When ReBa2AgO6 (Fm-3m) is calculated with r2SCAN (remark: doubtful), the m_h* (harmonic average over directions) is 0.655 m₀. We ran PET-MAD-S 1.6 (machine-learned potential) on ordered Mg0.5Cd0.5Ga2O4 (F-43m) and found that its K_0 is 178 GPa. When Sn3TiS3Se5 (P3m1) (+1.6% axial strain in the [1-100] direction) is calculated with rVV10, the V/N is 25 Å³/atom. We ran MACE-MPA-0 (machine-learned potential) on MnCoNi4 (Pmm2) and found that its frequency of the highest optical mode at Γ in the computed cell is 286.2 cm^-1. When Sc2S3 (C2/m) (-1.5% axial strain in the [010] direction) is calculated with r2SCAN, the maximum distance from Sc to its first-shell neighbors is 2.718 Å and the average lateral strain is 0.365 %. We ran r2SCANh on BeHg4Te5 (I-4) and found that its V/N is 32 Å³/atom. We ran MACE-MPA-0 (machine-learned potential) on La2Ba2O5 (C2/m) and found that its heat of formation is -3.1 eV/atom. When CsSbCl6 (R-3) ((0001) plane strained biaxially by +2.4%) is calculated with PBEsol, the calculated lowest direct band-gap energy E_dir is 2.051 eV. We ran evGW0@r2SCAN on PdTlRbF3Br (Pm) ((001) plane strained biaxially by +2%) and found that its calculated E_g is 4.7 eV. We ran rev-vdW-DF2 on ordered Cs0.5Rb0.5CdP (P4mm) and found that its V/N is 29 Å³/atom. We ran HISS+SOC on La6AsP3Se2 (C2) and found that its average DOS within approximately ±0.4 eV of the Fermi level is 0.264 states/eV per atom. We ran GW (G0W0@HSE06) on palmierite-type Nb2Ba3O8 (R-3m) and found that its calculated E_g is 6.5 eV.